Calculated properties

Q: What does rev-vdW-DF2 give for Co(tmeda)Cl2 adsorbed on Co/Si-terminated CoSi2(110) (tmeda: tetramethylethylenediamine) (remark: some starts fell apart, so it may be short-lived)?
A: The nearest surface Si distance from adsorbate Co is 2.28 Å, the nearest surface Co distance from adsorbate Cl is 2.36 Å, the Co–N bond length in the adsorbate is 2.26 Å, the C–N bond length in the adsorbate is 1.48 Å, the C–C bond length in the adsorbate is 1.52 Å and the Co–Cl bond length in the adsorbate is 2.26 Å.

Task: estimate the PBEsol on r2SCAN geometries result for calcium diffusion via vacancies in cubic RuAl (ruthenium aluminide) [Pm-3m] (on Ru's site, paired with a vacancy of Ru) (remark: not checked against measurements).
Answer: solute–vacancy binding enthalpy at 0 K (positive when the pair is bound) 0.36 eV

Q: What does RPBE//r2SCAN+rVV10 give for the etch step XeF2(g) → F (on 1 Zn) + XeF (on 1 S) (XeF2 breaking its Xe-F bond) on bare zinc-blende ZnS(110) (1.22 nm² cell) (remark: not checked against measurements)?
A: The forward activation barrier starting from the adsorbed reactant is 0.53 eV, the ETS − E_separated reactants is 0.49 eV and the Eb,rev is 0.39 eV.

Task: estimate the BEEF-vdW on rev-vdW-DF2 geometries result for an ordered monolayer of the aminosilane C10H17NSi (O-H* + R-SiMe2(NMe2) → O-SiMe2R* + HNMe2, R = phenyl) on hydroxylated rutile SnO2(110), with 4.7 terminal OH and 4.7 bridging OH per nm² (2.33 molecules per nm², 1 per cell) (remark: not checked against measurements; sensitive to the slab's thickness).
Answer: energy change per molecule on reaction of the gas with the uncoated surface (negative if energy is released) -0.76 eV

Task: estimate the r2SCAN+rVV10 result for the reaction Ga(CH3)3(g) → Ga(CH3)2* + CH3* (dissociative adsorption; Ga(CH3)2 goes to the N atom and CH3 to the In atom) at two top atoms that face each other across a trough (bare In and bare N) on clean InN(10-10) surface (1.61 nm² cell).
Answer: length of the newly formed Ga-N bond in the product 1.92 Å and length of the newly formed C-In bond in the product 2.20 Å

Q: What does DFT (r2SCAN) give for the recoil ejection of Si from the surface of Si3N4(10-10) (β), bare then modified, 2 N ⟶ 3 O at 6.0 nm⁻² (kick along the outward normal to the Si atom, which has 4 Si-O bonds to the surface and lies 2.42 Å below the highest atom, 1.32 nm² cell at 0 K) (remark: not checked against measurements)?
A: The single-point removal energy of neutral Si with no geometry optimization is 20.69 eV.

Task: estimate the HSE06+D3(BJ)//r2SCAN+rVV10 result for Re_2 on single-layer WS2 (unreacted with the surface) (remark: the same calculation in r2SCAN+rVV10 missed its lab check; rests on an intact structure that is metastable against reacting with the surface).
Answer: total energy difference, heaped or upright configuration minus flat-lying configuration -0.84 eV

Task: estimate the HSE06 on r2SCAN+rVV10 geometries result for polar Pca2₁ Hf0.25Zr0.75O2 containing Al on 6.25% of cation sites together with compensating O-site vacancies on 1.56% of O sites (stress-free, one quasi-random Zr23Hf7Al2O63 cell, lowest unconstrained path found for polarization reversal in 32 formula units).
Answer: calculated energy gap (at the transition state) 5.14 eV